Calculated properties

Calculations on YH3 in P-3c1 with r2SCAN yield an average Bader volume of Y of 13.7 Å^3 and an average Bader volume of H of 8.2 Å^3.
With r2SCAN, we obtain for LaY2In6 in P6/mmm a worst-axis ρ0λ of 24.7 ×10⁻¹⁶ Ω m².
With r2SCAN, we obtain for Sr3TiGe2O9 in P-3m1 a size of the Ge NMR quadrupolar coupling CQ of 0.989 MHz and a highest Ge NQR frequency of 0.165 MHz.
With r2SCAN, we obtain for CaLa4Sn15 in P4/mmm a real part of the dielectric function at 633 nm of -19 and an ε2 at 633 nm of 22.
Calculations on ScTaNi2Sn2 in R3m with r2SCAN yield an average Bader volume of Sc of 11.3 Å^3, an average Bader volume of Ta of 16.5 Å^3, an average Bader volume of Ni of 16.9 Å^3 and an average Bader volume of Sn of 23.7 Å^3.
With r²SCAN+U, we obtain for Bi2FeIrO8 in Cmmm a formation enthalpy of -1.13 eV atom⁻¹.
In experiments on ErS (Fm-3m), the bulk modulus is 101.5 GPa (isothermal, static compression). With r2SCAN, we obtain for ErS in Fm-3m a bulk modulus of 110 GPa.
With r²SCAN+rVV10, we obtain for PdCrSe4 in C2/m a Drude plasma frequency of 3.00 eV, a Fermi velocity vF (rms) of 4.23 ×10⁵ m/s, a bulk resistivity × electron mean free path of 24.9 ×10⁻¹⁶ Ω m², a smallest intraband plasma frequency of 2.34 eV, a largest intraband plasma frequency of 3.68 eV and a resistivity × MFP along the best axis of 16.7 ×10⁻¹⁶ Ω m².
With r²SCAN+rVV10, we obtain for C5H13ClN2O in P21 a Vzz at the O nucleus of -14.0 ×10²¹ V/m², a ηQ(O) of 0.36, a size of the O NMR quadrupolar coupling CQ of 8.69 MHz, a highest O NQR frequency of 2.54 MHz, a Vzz at the Cl nucleus of -2.65 ×10²¹ V/m² and a ηQ(Cl) of 0.74.
Calculations on CsLiPuCl6 in P-31c with r²SCAN+rVV10 shifted to the HSE06 gap yield a refractive index at 589 nm (E ⊥ c) of 1.71 and a refractive index for 589 nm light polarised parallel to the c-axis of 1.68.
With r2SCAN, we obtain for La4AuIn3 in P4/mmm a ratio of absorption cross-section to particle volume for a small sphere suspended in water at wavelengths of 400 to 700 nm of 20 μm²/μm³ and a ratio of absorption cross-section to particle volume for a small sphere suspended in water at wavelengths of 700 to 1350 nm of 5.3 μm²/μm³.
Calculations on La2SnSb in Cmcm with r²SCAN+rVV10 yield a 5d-projected electron count per La site in the occupied bands of 2.1, a 4f-projected electron count per La site in the occupied bands of 0.1, a La 4f-band center vs. EF (occupied states) of -1.55 eV, a 5s-projected electron count per Sn site in the occupied bands of 1.4, a Sn 5s-band center vs. EF (occupied states) of -7.16 eV and a 5p-projected electron count per Sn site in the occupied bands of 2.8.